Simulation summary

lithium hexafluorostannate (P-31m), (10-10) surface plane, 8.7 Å film; r2SCAN+D3(BJ); surface energy per unit area: 0.49 J/m^2
NiCu$_{2}$Al$_{3}$ (P-3m1), (10-10) surface plane, 10.7 Å film; DFT (PBE) (remark: doubtful: it includes the strain energy of another functional's geometry); surface energy per unit area: 1.30 J/m^2
TiGe (P6$_{3}$/mmc), (0001) surface plane, 10.1 Å film; DFT-LDA; surface energy per unit area: 1.54 J/m^2
WMoGeSi$_{3}$ (Amm2), (010) surface plane, 9.1 Å film; PBE+rVV10L (remark: doubtful: it includes the strain energy of another functional's geometry); surface energy per unit area: 2.38 J/m^2
wurtzite AlN (P63mc), (10-10) surface, 8.1 Å film; r2SCAN meta-GGA (remark: doubtful: it includes the strain energy of another functional's geometry); surface energy per unit area: 2.38 J/m^2
Ga$_{3}$AlAs$_{4}$ (P3m1), (11-20) surface plane, 4.0 Å film; DFT (PBEsol); surface energy per unit area: 0.56 J/m^2
PbLi$_{2}$Sn (Fm-3m), (110) surface plane, 9.9 Å film; WC (remark: doubtful: it includes the strain energy of another functional's geometry); surface energy per unit area: 0.57 J/m^2
nickel sulphide (Fm-3m), (110) surface plane, 13.2 Å film; DFT (PBE) (remark: doubtful: it includes the strain energy of another functional's geometry); surface energy per unit area: 0.66 J/m^2
MgHg$_{2}$ (C2/m), (001) surface plane, 20.3 Å film; DFT (PBEsol) (remark: doubtful: the cells may differ in a second way, such as a distortion that only some of them made, so their differences needn't come from the stated change); surface energy per unit area: 0.69 J/m^2
Ni$_{2}$AsSb (P-6m2), (11-20) surface plane, 3.8 Å film; MACE-MPA-0 (machine-learned potential); surface energy per unit area: 0.66 J/m^2
MnFePdNi (P4mm), (110) surface plane, 3.8 Å film; DFT (PBEsol); surface energy per unit area: 2.10 J/m^2
C$_{7}$Si (P3m1), (11-20) surface plane, 6.6 Å film; DFT (PBE) (remark: doubtful: it includes the strain energy of another functional's geometry); surface energy per unit area: 1.89 J/m^2
RhSn (P2$_{1}$3), (001) surface plane, 10.2 Å film; DFT-LDA; surface energy per unit area: 1.30 J/m^2
BiCuSeO (P4/nmm), (100) surface plane, 5.9 Å film; RPBE (remark: doubtful: it includes the strain energy of another functional's geometry); surface energy per unit area: 0.32 J/m^2
SnGe$_{2}$N$_{4}$ (P2$_{1}$/m), (010) surface plane, 4.8 Å film; DFT-LDA; surface energy per unit area: 2.21 J/m^2
ReGe2 (C2/m), (100) surface, 8.0 Å film; DFT-LDA (remark: doubtful: it includes the strain energy of another functional's geometry); surface energy per unit area: 1.87 J/m^2
TiNiSi (P4/nmm), (100) surface plane, 9.0 Å film; DFT-LDA (remark: doubtful: it includes the strain energy of another functional's geometry); surface energy per unit area: 2.94 J/m^2
Ga$_{3}$Al$_{2}$As$_{5}$ (Imm2), (100) surface plane, 6.1 Å film; PET-OMAD-S+D3(BJ) (machine-learned potential); surface energy per unit area: 1.00 J/m^2
fluorite-type Al2Cu (Fm-3m), (110) surface, 6.1 Å film; PBE+D3 (remark: doubtful: it includes the strain energy of another functional's geometry); surface energy per unit area: 1.57 J/m^2
TiSiC$_{2}$ (P6$_{3}$mc), (10-10) surface plane, 14.0 Å film; PET-OMAD-S (machine-learned potential); surface energy per unit area: 1.98 J/m^2
RbKCl$_{2}$ (P4/mmm), (110) surface plane, 16.4 Å film; r2SCAN+SOC (remark: doubtful: it includes the strain energy of another functional's geometry); surface energy per unit area: 0.13 J/m^2
In3Al3P3Sb2As (P31m), (10-10) surface, 6.3 Å film; MACE-MPA-0+D3(BJ) (machine-learned potential); surface energy per unit area: 0.54 J/m^2
MoRu (P-6m2), (11-20) surface plane, 12.3 Å film; DFT-LDA (remark: doubtful: it includes the strain energy of another functional's geometry); surface energy per unit area: 3.13 J/m^2
FeB-type YNi (Pnma), (010) surface plane, 8.1 Å film; DFT (PBEsol); surface energy per unit area: 1.44 J/m^2